{"formula": "Ta5Ti3", "sg": "Im-3m", "xc": "r2SCAN+D3(BJ)+SOC", "average volume per atom [Å³/atom]": 17.3}
{"formula": "Sr2Ru2CP2", "sg": "C2/m", "xc": "DFT-r2SCAN", "average volume per atom [Å³/atom]": 19.0}